At the PET-OMat-S (machine-learned potential) level, a neutral Ga interstitial in Mg6InGa5 (C2/m) (24-atom cell, from the pure elements) shows an E_f of 0.8 eV.
At the PBEsol level, a neutral molybdenum vacancy defect (VMo) (next to 1 Co, 10 Mo and 3 Ti) in TiMo6Co (No. 12) (24-atom cell, from the pure elements) shows an E_f of 3.2 eV.
According to PET-OMat-S (machine-learned potential), a neutral palladium vacancy defect (VPd) (site 3 of 3) in Ca4RhPd3 (No. 123) (32-atom cell, from the pure elements) has an E_f of 0.8 eV.
At the SevenNet-l3i5 (machine-learned potential) level, a neutral Sb-on-Al antisite in In3AlAs2Sb2 (Amm2) (32-atom cell, from the pure elements) shows an E_f of 1.3 eV.